* Ca2AgGeSi2 (space group Fmmm, no. 69): r²SCAN formation enthalpy -0.5 eV per atom